First-principles data

Compound & System & Theory & Remark & 0 K thermochemical threshold energy [eV] \\
\hline
gas-phase dissociative ionization e⁻ + Si(OMe)2(OEt) → Si(OMe)(OEt) + OCH3⁺ (rearranged) + 2 e⁻ & - & ωB97M-V//ωB97X-D3(BJ) & not checked against measurements & 9.79 \\
dissociative electron ionisation of isolated GeH(OH)2 (products: GeH(OH), OH⁺, 2 e⁻) & - & ωB97M-V//ωB97X-D3(BJ) & not checked against measurements & 15.65 \\
gas-phase dissociative ionization e⁻ + C5F10O → i-C3F7 + CF3CO⁺ + 2 e⁻ & parent molecule: perfluoro(3-methyl-2-butanone) & B2GP-PLYP-D3(BJ)//ωB97X-D3(BJ) & this method's mean absolute error is over its lab check's limit & 11.78 \\
dipolar dissociation (DD) channel e⁻ + GeCl2(OH)2 → [OH]⁻ + [GeCl2(OH)]⁺ + e⁻ (gas phase) & - & CCSD(T)//ωB97X-D3(BJ) & not checked against measurements & 10.79 \\